Computed values

(101) surface of α-cristobalite SiO2 with 4.9 NH2 groups per nm², band of the wag of CH2 bonded to C and N (mixed with the umbrella of CH3 bonded to C; 3 modes per cell) at the reacting site after the step N-H* + Hf(NEtMe)4 → N-Hf(NEtMe)3* + HNEtMe, 1.6 nm² per periodic cell by PBEsol (remark: such values missed their lab check in r2SCAN+rVV10; one of several forms of this termination; the product may have lower forms) → intensity-weighted average harmonic wavenumber 1306 cm^-1
Si(100)-(2×1), with one H on each dimer atom, band of the bend of CH bonded to two C and Ru (mixed with the C-C stretch of CH bonded to two C and Ru; the 4th highest in wavenumber of 6 such; 2 modes per cell) at the reacting site after the step Si-H* + RuCp2 → Si-Ru(C5H5)* + CpH, 1.2 nm² cell by r2SCAN+rVV10 (remark: the product may have lower forms) → intensity-weighted average harmonic wavenumber 1010 cm^-1, harmonic vibrational frequency upon H-to-D isotopic substitution 775 cm^-1
β-Si3N4 (space group P6_3/m, hexagonal), C incorporated on the N sublattice, charge -1, Cs symmetry, local vibrational mode: the only one by RPBE at r2SCAN's lattice (remark: may lie within the host's longitudinal optical band) → harmonic vibrational frequency 1170 cm^-1
GaN (gallium nitride), antisite N on the Ga sublattice, charge +2, Cs symmetry, local vibrational mode: the 6th highest of 7, mostly of atoms other than the defect's N, in a phonon gap by r2SCAN (remark: its lab check passed, but had no case like this) → harmonic vibrational frequency 427 cm^-1